{"formula": "Co3PdNi2", "sg": "P3m1", "xc": "MACE-MPA-0 (machine-learned potential)", "lowest optical phonon at the zone centre (negative if imaginary) [cm⁻¹]": 72.96}
{"formula": "InGaAl2N4", "sg": "P-42m", "case": "[110], [001] shear strain component = +2.25%", "xc": "PBEsol", "lowest optical phonon at the zone centre (negative if imaginary) [cm⁻¹]": 152.7, "mean electronic relative permittivity": 5.725, "long-wavelength refractive index (mean over directions)": 2.393}
{"formula": "In5B3N8", "sg": "Cmm2", "xc": "PET-MAD-S 1.6 (machine-learned potential)", "lowest optical phonon at the zone centre (negative if imaginary) [cm⁻¹]": -298.8}
{"formula": "MoSSe", "sg": "P63mc", "case": "under uniaxial strain of +1.6% in the [1-100] direction", "xc": "PET-OMat-S+D3(BJ) (machine-learned potential)", "lowest optical phonon at the zone centre (negative if imaginary) [cm⁻¹]": 26.61}
{"formula": "HfPtS2Se2", "sg": "Pm", "case": "[010], [100] shear strain component = +2.25%", "xc": "PET-OMAD-S+D3(BJ) (machine-learned potential)", "lowest optical phonon at the zone centre (negative if imaginary) [cm⁻¹]": 77.32}
{"formula": "MgCd2ZnS4", "sg": "P3m1", "xc": "PBEsol", "lowest optical phonon at the zone centre (negative if imaginary) [cm⁻¹]": 33.33, "mean electronic relative permittivity": 5.596, "long-wavelength refractive index (mean over directions)": 2.365}
{"formula": "B2NP", "sg": "P3m1", "case": "under uniaxial strain of +1% in the [1-100] direction", "xc": "r2SCAN", "lowest optical phonon at the zone centre (negative if imaginary) [cm⁻¹]": 285.6}
{"formula": "LiSbS2", "sg": "R-3m", "xc": "PET-MAD-S 1.6 (machine-learned potential)", "lowest optical phonon at the zone centre (negative if imaginary) [cm⁻¹]": -44.65}
{"formula": "Al4Sb3As", "sg": "P-43m", "xc": "PBE", "lowest optical phonon at the zone centre (negative if imaginary) [cm⁻¹]": 69.11}
{"formula": "Ba2HfTe4", "sg": "I4/mmm", "xc": "PET-OMat-S (machine-learned potential)", "lowest optical phonon at the zone centre (negative if imaginary) [cm⁻¹]": -28.84}
{"formula": "PdNiGeSi", "sg": "P4mm", "xc": "PBEsol", "lowest optical phonon at the zone centre (negative if imaginary) [cm⁻¹]": 109.3}
{"formula": "Ge7Sn", "sg": "P3m1", "case": "+3% biaxial strain in the (0001) plane", "xc": "GFN1-xTB (tight binding)", "lowest optical phonon at the zone centre (negative if imaginary) [cm⁻¹]": 34.24}